DFT results

A neutral In vacancy (site 7 of 8) in ordered InP0.375As0.125Sb0.5 [Pm] (32-atom supercell, elemental reference states) was studied in r2SCAN+SOC (remark: doubtful: it includes the strain energy of another functional's geometry), where its ΔE_f equals 3.3 eV.
A neutral Se vacancy in Bi3Te2Se [P-3m1] (36-site supercell) was studied in HSE06 hybrid DFT, where its theoretical occupied-unoccupied gap equals 0.140 eV.
ordered Mg0.5Cd0.5S0.5Se0.5 [Cm] was studied in HISS, where its theoretical direct gap E_g,dir equals 3.035 eV and its orientationally averaged effective hole mass (harmonic average) equals 0.535 m₀.
Within r2SCAN+D3(BJ), As at the Se position (site 1 of 7) in ordered In0.625Ga0.375Te0.125Se0.875 [Pm] (7.14% As-doped) is found to have a lattice parameter along the a axis of 6.937 Å, a b of 3.979 Å, a c of 16.47 Å, a doped-site bond distance d_avg, averaged over the 3 nearest neighbours of 2.570 Å and a ΔV/V (per-atom volumes) of -0.424 %.
Cu7In6(10-11) surface [R-3m] (13.3 Å slab) was studied in AM05, where its work function equals 3.9 eV.
GaB2As2Sb(100) surface [Imm2] (7.1 Å slab) was studied in DFT-LDA, where its theoretical direct gap E_g,dir equals 0.188 eV.
Zr4V2C3N3 [P3m1] was studied in PBEsol+DMFT, where its highest long-lived on-site d-electron moment in the paramagnetic (PM) phase equals 0.966 μ_B and its largest instantaneous d-shell moment m_inst equals 1.955 μ_B.
Within r2SCAN meta-GGA, CrAl2(001) surface [I4_1/amd] (17.3 Å slab) is found to have an average distance from each atom to its closest neighbor of 2.696 Å, a film thickness measured between the outermost atomic centers of 16.01 Å and a separation of the closest pair of atoms of 2.665 Å.
Pd2Au3In8(010) surface [Cmmm] (13.0 Å slab) was studied in DFT-LDA, where its work function equals 4.5 eV.
Within DFT (PBEsol), Li3Cu2O4 [C2/m] is found to have an average distance from Cu to its 4 nearest neighbors of 1.883 Å.
A neutral Ti-on-K antisite defect (site 1 of 2) in K2TiWN4 [I-4] (40-site supercell) was studied in DFT (PBEsol), where its theoretical maximum gap around the Fermi energy equals 1.765 eV and its theoretical occupied-unoccupied gap equals 0.000 eV.
TaCoCuAl [P4mm] was studied in DFT (PBEsol), where its lowest zone-center optical phonon frequency (negative if imaginary) equals 136.3 cm-1.
Within HSE06 hybrid DFT, Co at the Cu position in AuCu3 [P6_3/mmc] (substituted fraction x = 1/18) is found to have a spin polarisation near the Fermi level of -0.67 % and a largest single-site spin moment (m_max) of 2.059 μ_B.
InPd4Bi3 [Imm2] was studied in r2SCAN+SOC, where its theoretical bandgap equals 0.0 eV.
Co5IrPd6 [Cm] (near configuration) was studied in r2SCAN meta-GGA, where its average DOS within approximately ±0.4 eV of the Fermi level equals 0.849 states/eV per atom, its spin polarisation near the Fermi level equals -54.24 %, its largest single-site spin moment (m_max) equals 2.205 μ_B and its defect pairing energy (negative when pairing is favourable) equals 0.051 eV.
Within PBEsol+D3(BJ), Ca2MgS3 [P-3m1] is found to have an orientationally averaged effective hole mass (harmonic average) of 0.512 m₀.
Within vdW-DF3-opt2, a neutral C vacancy (site 1 of 5) in Zr2Ta4C5Si [Pm] (24-site supercell) is found to have an average DOS within approximately ±0.4 eV of the Fermi level of 0.387 states/eV per atom.
Within DFT (PBEsol), Li3Tl2Br5 [C2/m] is found to have an electron band mass of 0.58 m₀.
Ni at the Si position in Ca2Ir3Si [R-3m] (substituted fraction x = 1/4) was studied in HSE06 hybrid DFT, where its average DOS within approximately ±0.4 eV of the Fermi level equals 0.409 states/eV per atom.
Mg2Hg4SeS5 [P1] was studied in PET-MAD-S 1.6 (machine-learned potential), where its v_t (polycrystal) equals 1.573 km s⁻¹ and its Debye temperature from elastic constants equals 179.4 K.
Ti4TaN4(100) surface [I4/m] (10.0 Å slab) was studied in r2SCAN meta-GGA, where its work function equals 2.9 eV.
Y6C2NTe3(010) surface [C2/m] (16.9 Å slab) was studied in r2SCAN+SOC, where its work function equals 3.1 eV.
Within DFT (PBEsol), a neutral Pd vacancy in ZrCo4Pd [F-43m] (24-atom supercell, elemental reference states) is found to have a ΔE_f of 2.7 eV.
Within r2SCAN+rVV10, FeTi2Si2 [C2/m] is found to have an average DOS within approximately ±0.2 eV of the Fermi level of 0.499 states/eV per atom.
A two-dimensional crystal of Sc2BiSbTe6 [Pm] (1L) was studied in HSEsol, where its theoretical bandgap equals 1.5 eV.
Within DFT (PBEsol), PbCd3Se2Te2(010) surface [Amm2] (15.1 Å slab) is found to have a conduction band minimum below the vacuum level of 3.8 eV.
Ba2PbF6(100) surface [Immm] (8.6 Å slab) was studied in N12, where its conduction band minimum below the vacuum level equals 1.2 eV.
Within GAM, HfNi3Ge2(10-10) surface [P6_3/mmc] (10.5 Å slab) is found to have a work function of 4.5 eV.
Within PET-OMat-S (machine-learned potential), LaCe2In2 [Imm2] is found to have an isotropic shear modulus μ (Hill approximation) of 19.22 GPa, a VRH Young's modulus of 50.63 GPa, a highest zone-center phonon frequency of the computed cell of 149.3 cm-1, a Poisson's ratio (Hill) of 0.317, a polycrystalline longitudinal elastic wave velocity v_l of 3.184 km s⁻¹ and a v_t (polycrystal) of 1.648 km s⁻¹.
Zr2MoB6(10-10) surface [P6/mmm] (13.9 Å slab) was studied in SG4 (remark: doubtful: it includes the strain energy of another functional's geometry), where its specific surface energy equals 3.1 J/m².
Within r2SCAN meta-GGA, a neutral Zn-on-Ag antisite defect (next to 9 Ag and 3 Au) in Au3Ag7Zn [P3] (33-site supercell) (remark: doubtful) is found to have an average DOS within approximately ±0.4 eV of the Fermi level of 0.251 states/eV per atom.
MgSnAt4 [C2/m] was studied in HSE06+D3, where its theoretical direct gap E_g,dir equals 2.289 eV.